DFT results

Q: What does PET-OMat-S (machine-learned potential) give for Ru4Pt2NiAl7 (space group C2/m)?
A: The volume is 13.5 Å³/atom.

Q: What does PBEsol give for a 2D sheet of ordered SnS<sub>0.5</sub>Se<sub>0.5</sub> (+2.25% equibiaxial in-plane strain)?
A: The electron effective mass is 0.17 m_e.